First-principles data

formula	symmetry	system	functional	E_form [eV/atom]
Br₂Pt₂S	#119	without spin polarization	GGA-PBE	-0.34
Na2FeO3	Cc	-	r²SCAN+U	-1.63